Mo monomer on Cu(111) with a quarter of the first-layer atoms replaced by Au by transition-state theory on r2SCAN+rVV10 (remark: not checked against measurements; a lower route may have been missed; the added element's arrangement is assumed; the prefactor is assumed, and may be tenfold off) -> rate per path of the adatom exchange mechanism with a surface-layer atom at 25 °C 1.7e-06 s⁻¹, rate per path of the adatom exchange mechanism with a surface-layer atom at 100 °C 0.0071 s⁻¹, rate per path of the adatom exchange mechanism with a surface-layer atom at 250 °C 95 s⁻¹, rate per path of the adatom exchange mechanism with a surface-layer atom at 400 °C 18000 s⁻¹
single copper adatom on one pseudomorphic layer of Cu on W(110) by transition-state theory on PBEsol with r2SCAN+rVV10's prefactor (remark: not checked against measurements; the added element's arrangement is assumed; the prefactor is assumed, and may be tenfold off; only a scale, as the barrier is under 3 kT) -> rate per path of the adatom exchange mechanism with a surface-layer atom at 25 °C 1.5e+12 s⁻¹, rate per path of the adatom exchange mechanism with a surface-layer atom at 100 °C 1.6e+12 s⁻¹, rate per path of the adatom exchange mechanism with a surface-layer atom at 250 °C 1.7e+12 s⁻¹, rate per path of the adatom exchange mechanism with a surface-layer atom at 400 °C 1.8e+12 s⁻¹